DFT results

compound & system & method & mean bond length of Ge [Å] \\
\hline
Ge-doped wurtzite ZnO with Ge on 4.17% of cation sites and charge-compensating vacancies on 4.17% of cation sites & zero stress, one Zn44Ge2O48 special quasirandom structure (SQS) & r2SCAN+rVV10 & 1.770 \\